Calculated properties

PtAs2 (platinum diarsenide) in Pa-3 | r2SCANh | net magnetic moment 0.00 μB/atom